DFT results

Calculations on an O vacancy with added H and F near the interface of orthorhombic Hf0.5Zr0.5O2(100) on amorphous SiO2 (offset 0.3 Å from interface no. 1 toward the interior of the orthorhombic Hf0.5Zr0.5O2) with HSE06 (remark: one site in one model; not checked against measurements) yield a passivation reaction energy (negative if exothermic) exchanging atoms with H2 molecules and F2 molecules (Fermi level at mid-gap of orthorhombic Hf0.5Zr0.5O2) of -4.09 eV and a passivation reaction energy (negative if exothermic) from HF (Fermi level at mid-gap of orthorhombic Hf0.5Zr0.5O2) of -1.18 eV.